Simulation summary

We ran r²SCAN on chalcopyrite AuInSe$_{2}$ and found that its average volume per atom is 27.6 A^3/atom.

We ran r²SCAN on intermetallic TaPt$_{6}$Zn (space group P4/mmm) and found that its average volume per atom is 15.2 A^3/atom.